First-principles data

With LAK on r2SCAN geometries, we obtain for an In atom (bonded to 5 O; to 6 O without the defect; 2.58 Å from the defect) at an O vacancy holding two H (charge +2; as one H on metal and a hydroxyl; the missing O was bonded to 2 In, 1 Ga and 1 Zn; nearest metals Ga at 1.7 Å, Zn at 2.0 Å, In at 2.6 Å, In at 2.9 Å and Ga at 3.1 Å) in underdense amorphous InGaZnO4 of density 5.53 g/cm³ (remark: such values missed their lab check, which had only other elements; a learned potential made the glass) a ¹¹⁵In quadrupolar coupling constant C_Q of 168 MHz.
With ωB97X-D3(BJ), we obtain for the gas-phase abstraction Ru(chd)(CO)3 + OH → Ru(cyclo[CH2CHCHCHCHCH])(CO)3 + H2O (chd: 1,3-cyclohexadiene) a Hirshfeld charge of Ru in the first product of 0.27 e, an interatomic distance R(O-H) of the newly created bond in the second product of 0.96 Å, an O–H Mayer bond order in the second product (new bond) of 1.00 and a Hirshfeld partial charge q(O) in the second product of -0.33 e.
Calculations on a surface Ru atom (bonded to 9 Ru, and to Cl of the adsorbate; level with the adsorbate-free surface's top heavy atom; one of 5 alike) beside the adsorbed product of the step SiH2Cl* → SiH2* + Cl* (earlier: SiH2Cl2 dissociates at its bond to Cl) on uncovered (0001) face of ruthenium (areal coverage of 0.99 per square nanometer) with r2SCAN on r2SCAN+rVV10 geometries (remark: two H had left the Si atom beforehand, which the equation doesn't show; the product may have lower forms) yield a Ru Bader charge (ground state) of 0.08 e, a Bader atomic charge q(Ru) in the core-hole final state, hole charge counted of -0.20 e and an initial-state Ru 3d5/2 CLS range over like atoms (max − min) of 0.12 eV.
With PBE0-D3(BJ)//ωB97X-D3(BJ), we obtain for the gas-phase dissociation ZnPh2 → ZnPh + Ph (remark: not checked against measurements) a bond dissociation energy at 0 K of 3.41 eV.
Calculations on wz-GaN with a cation-site Er concentration of 25% (σ = 0, monodomain, single SQS configuration, Ga36Er12N48) with r²SCAN (remark: not checked against measurements) yield a stiffness tensor element c11 of 266 GPa, a stiffness tensor element c12 of 129 GPa, a stiffness tensor element c13 of 114 GPa, a stiffness tensor element c33 of 252 GPa and a stiffness tensor element c44 of 73 GPa.
With GGA-PBEsol, we obtain for HfRuP (P-62m) (remark: not checked against measurements; the lattice has imaginary phonons at 295 K in one or more functionals) a combined area of the spin-up and spin-down Fermi surfaces of 19.7 Å⁻², a mean Fermi velocity vF of 2.94 ×10⁵ m/s and a N(EF) of 0.750 states/(eV atom).
Calculations on CH3N(CH2)NH2 adsorbed on the Rh (111) facet with rev-vdW-DF2 (remark: this method missed its lab check) yield a formation energy w.r.t. CH4(g) + NH3(g) + H2(g) of 1.94 eV.
Calculations on gaseous AlHI2 with PBE0-D3(BJ) yield a total dipole moment of 0.58 D, an E_HOMO of -7.81 eV, a computed frontier orbital energy gap of 5.89 eV, a zero-point energy, E_ZPE of 22.7 kJ mol⁻¹ and a molar entropy in the standard state at 298 K of 326 J/(mol K).
Calculations on the reaction Co(iPr-amd)* → Co(CH3CH(CH3)NC(CH2)NCH(CH3)CH3)* + H* on Si-terminated CoSi2(111) (iPr-amd: N,N'-diisopropylacetamidinate) with harmonic transition-state theory on r2SCAN+rVV10//rev-vdW-DF2 (remark: the same calculation in rev-vdW-DF2 missed its lab check on barriers) yield a log10 of the forward rate coefficient in s⁻¹ at 200 °C of -1.1, a log10 of the forward rate coefficient in s⁻¹ at 300 °C of 1.3, a log10 of the forward rate coefficient in s⁻¹ at 400 °C of 3.1 and a log10(k_rev/s⁻¹) at 300 °C, per site at unit coverages of 3.4.
Calculations on 2,2,6,6-tetramethyl-3,5-heptanedione (enol) adsorbed on amorphous SiO2 with 4.1 OH per nm² (coverage 0.34 per nm², intact) with ωB97M-V//r2SCAN+rVV10 (remark: the same calculation in r2SCAN+rVV10 missed its lab check; one small patch, and a learned potential made the glass; the surface is metastable, as it has a lower form) yield an adsorption energy, defined as E(adsorbate/surface) − E(surface) − E(free adsorbate) of -1.33 eV.
Calculations on amorphous In-Ga-Zn-O (In:Ga:Zn = 1:1:2) (pristine) with r²SCAN (remark: such values missed their lab check, which had only other elements; a learned potential made the glass) yield a site-averaged absolute QCC (C_Q) of In-115, mean across 6 quenched structures of 208 MHz, a lowest per-sample mean magnitude of the ¹¹⁵In nuclear quadrupole coupling constant C_Q across 6 quenched samples of 199 MHz, a mean absolute ¹¹⁵In quadrupolar coupling constant C_Q (maximum of 6 quenched samples) of 224 MHz and a scatter (1σ) of the mean size of the quadrupole coupling C_Q of ¹¹⁵In (over 6 quenched samples) of 11 MHz.
Calculations on a manganese-for-silicon substitution in β-Si3N4 (charge-state-specific ground-state geometry) with HSE (remark: not checked against measurements) yield a defect relaxation volume in charge state -1 at EF = E_VBM of 7.6 Å3 and a relaxation volume for q = -1, EF at the CBM of 5.4 Å3.
With r2SCAN+rVV10, we obtain for a C atom (bonded to O and 2 C, and to O of the surface) of intact adsorbed acetylacetone (enol) on bare monoclinic HfO2(-111) (coverage 0.76 per nm²) (remark: at best metastable, as a reacted form is lower) a d(C–O) of 1.46 Å, a shortest C–C bond length of 1.51 Å, a C-C bond length (max) of 1.53 Å, an adsorbate–substrate bond distance d(C–O) of 1.40 Å and a vertical distance above the highest heavy atom of the adsorbate-free surface of 1.1 Å.
Calculations on Pb-doped, O-deficient tetragonal ZrO2 (P42/nmc) with Pb on 3.12% of cation sites and compensating vacancies on 1.56% of O sites (σ = 0, single SQS configuration, Zr31PbO63) with HSE06 on r2SCAN+rVV10 geometries (remark: not checked against measurements) yield a computed E_gap (counting any defect levels) of 4.33 eV.
Calculations on the reaction Al(acac)I2* → AlI2* + acac* on Al-terminated θ-CuAl2(001) (acac: acetylacetonate) with harmonic transition-state theory on RPBE//rev-vdW-DF2 (remark: an adsorbate has partly split; DFT didn't follow the whole path) yield a log10 of the forward rate coefficient in s⁻¹ at 200 °C of 2.0, a log10 of the forward rate coefficient in s⁻¹ at 300 °C of 4.0 and a log10 of the forward rate coefficient in s⁻¹ at 400 °C of 5.4.
Calculations on N-decorated Σ11 (113)[1-10] STGB of FCC Cu (solute in interstitial positions, 3.14 per nm² of boundary area) with PBEsol + Landauer transport (remark: the same calculation in r2SCAN missed its lab check on pure metals' clean boundaries; may not be converged) yield an impurity-induced excess boundary resistance (resistance × area) of 0.385 fΩ m², an AR of 0.450 fΩ m², a mean electron reflection probability of 33.8 % and a specific Landauer conductance (per unit area) of 0.7515 ×10¹⁵ S/m².
Calculations on a C atom (bonded to N and 3 C) of intact adsorbed tBuNH2 on clean NiAl(110) (areal coverage of 1.08 per square nanometer) with PBEsol ΔSCF on r2SCAN+rVV10 geometries (remark: not checked against measurements; the hole is probably overscreened in this small cell) yield a core-level C 1s binding-energy shift (relative to C bonded to N and 3 C in gaseous tBuNH2, after adding the adsorbate-free surface's work function) of -0.04 eV.
Calculations on a C atom (bonded to 3 H and C) of intact adsorbed EtOH on uncovered (110) face of tungsten (areal coverage of 0.88 per square nanometer) with r2SCAN ΔSCF on r2SCAN+rVV10 geometries (remark: its lab check passed, but had no case like this) yield a C 1s binding energy (referenced to the Fermi level, calibrated to one measured line) of 285.24 eV.
Calculations on the gas-phase reaction ScCl2(SMe) → ScCl2 + SMe with PBE0-D3(BJ) (remark: not checked against measurements) yield a ΔH_diss(298 K) of the bond of 348.0 kJ mol⁻¹ and a ΔS_rxn at 298 K and 1 bar of 151 J/(mol K).
With r2SCAN+rVV10, we obtain for In adatom on freestanding 1T-PtSe2 (monolayer) with an isolated Pt vacancy (where the adatom comes to rest after approaching the upper face) (remark: this method missed its lab check) a z − z_mid, with z_mid the mid-plane of the sheet of 3.28 Å.
Calculations on one added water molecule (whole or as two hydroxyls) in amorphous In-Ga oxide (In:Ga = 1:2) (at a site beside a void where it rests at charge 0 as two hydroxyls, with O bonded to Ga at 1.86 Å, Ga at 2.09 Å, and O bonded to Ga at 1.89 Å, Ga at 2.07 Å) with DD-PBE0 (remark: a learned potential made the glass; not checked against measurements, and a related check on crystals missed; one site in one model; includes a lasting rearrangement of the glass) yield an E_2OH − E_molecule of -0.80 eV.
Calculations on an iridium-for-titanium substitution in C54 TiSi2 (Fddd) with GGA-PBEsol (remark: not checked against measurements) yield a lowest principal value of the force dipole tensor (positive when it dilates the crystal) of -5.7 eV, an intermediate principal elastic dipole component (sign convention: positive = expansive) of -4.7 eV and a highest principal component of the elastic dipole tensor, P_max (positive for expansion of the host) of -3.1 eV.
With PBEsol on HSE06 geometries, we obtain for the mean line of the regular Si atoms inside the Si in a stack of HfO2/nitrided SiO2 on Si(001) (remark: one small model of the interface; the frozen core made Si's shifts 12% too large in test molecules) a spread (standard deviation) of initial-state 2p core-level shifts among silicon atoms of 0.08 eV.
With LDA, we obtain for polar orthorhombic (Pca21) HfO2 with La on 6.25% of the cation sites and compensating vacancies on 1.56% of the O sites ((111) film at 0% biaxial strain, one quasi-random Hf30La2O63 cell, single domain, axis 1 the long one and 3 along the polarization as counted from fluorite) (remark: not checked against measurements) an effective piezoelectric coefficient d33,f of a clamped film along the film normal of -2.37 pm/V.
With r²SCAN, we obtain for an ordered alloy with In substituting for 1 of 6 Ga atoms in Ga1 N1 (P63mc) (B4 parent lattice, cell formula Ga5InN6, cell symmetry P31m, total charge 0, shear plane (10-10), shear direction [-12-10], all other stresses zero) an elastic strain energy per atom at a shear strain of 21% of 148.6 meV/atom, an elastic strain energy per atom at a shear strain of 24.5% of 193.8 meV/atom, an elastic strain energy per atom at a shear strain of 28% of 240.8 meV/atom and an elastic strain energy per atom at a shear strain of 31.5% of 287.3 meV/atom.
With LAK on r2SCAN geometries, we obtain for an O atom (neighbours Ga at 1.90 Å (which has 4 O), Ga at 1.92 Å (4 O), Ga at 1.97 Å (5 O); 2.55 Å from the defect) at an O vacancy (charge +1; the missing O was bonded to 3 Ga; nearest metals Ga at 1.7 Å, Ga at 1.9 Å, Ga at 2.1 Å, Ga at 3.0 Å and Ga at 3.5 Å) in amorphous Ga2O3 (remark: a learned potential made the glass; this form is never the stable one in HSE06) a s-projected atomic spin population (PAW sphere) of 0.010 electrons and a p contribution to the atom's net spin in its projector augmented-wave (PAW) sphere of 0.045 electrons.
Calculations on substitutional F at the Si site 4.2 Å below the Ru/Si-terminated CsCl-type RuSi(110) surface with rev-vdW-DF2 yield a height h of F above the top atoms of the bare surface of -4.26 Å, an off-center displacement of F of 0.05 Å, a distance from the fluorine atom to its nearest ruthenium neighbor of 2.59 Å, a distance from the fluorine atom to its nearest silicon neighbor of 2.85 Å, a net Bader charge of F of -0.73 e and a maximum displacement of the host atoms of 0.13 Å.
With LAK on r2SCAN geometries, we obtain for an O atom (bonded to 1 Ga and 3 Zn; 3.84 Å from the defect) at an O vacancy holding one H (charge +1; as H on metal; the missing O was bonded to 1 In, 1 Ga and 1 Zn; nearest metals Ga at 2.0 Å, Zn at 2.3 Å, In at 2.7 Å, Zn at 3.3 Å and Zn at 3.5 Å) in amorphous In-Ga-Zn-O (In:Ga:Zn = 1:3:6) (remark: such values missed their lab check; a learned potential made the glass; includes a lasting rearrangement of the glass) a ¹⁷O quadrupole coupling constant (C_Q) of -1.28 MHz.
With LAK on r2SCAN geometries, we obtain for an O atom (bonded to 3 Ga; 3.74 Å from the defect) at an O vacancy holding two H (charge 0; as two H on metals; the missing O was bonded to 2 In, 1 Ga and 1 Zn; nearest metals In at 1.8 Å, Ga at 2.1 Å, Zn at 2.4 Å, In at 2.4 Å and In at 3.4 Å) in amorphous In-Ga-Zn-O (In:Ga:Zn = 2:3:1) (remark: such values missed their lab check; a learned potential made the glass) a ¹⁷O quadrupole coupling constant (C_Q) of 5.00 MHz.
Calculations on the gas-phase dissociation 1,2,4,5-C6H2F4 → C6H2F3 (SMILES Fc1[c]cc(F)c(F)c1) + F (parent molecule: 1,2,4,5-tetrafluorobenzene) with ωB97M-V//ωB97X-D3(BJ) (remark: not checked against measurements) yield a bond dissociation energy at 0 K of 5.41 eV.
With optB88-vdW//rev-vdW-DF2, we obtain for CH3NH2 adsorbed on Si-terminated HfSi(210) (axes b < c < a) (remark: the same calculation in rev-vdW-DF2 missed its lab check) an energy of adsorption (negative = exothermic) of -1.52 eV and a formation energy w.r.t. CH4(g) + NH3(g) + H2(g) of -0.49 eV.
Calculations on the reaction SiH2Cl2(g) → SiH2Cl* + Cl* (dissociative adsorption; SiH2Cl goes to the Si atom and Cl to the Ga atom) at the two atoms of one dimer (bare Si and bare Ga) on 2×1-reconstructed Si(001), otherwise H-terminated (2.36 nm² slab cell) with transition-state theory on HSE06-D3(BJ)//r2SCAN+rVV10 with a ωB97M-V cluster correction (remark: r2SCAN+rVV10 missed its lab check on barriers) yield a log10(k/s⁻¹) from the adsorbed state at 800 °C of 9.5 and a log10(k/s⁻¹) from the adsorbed state at 1000 °C of 9.9.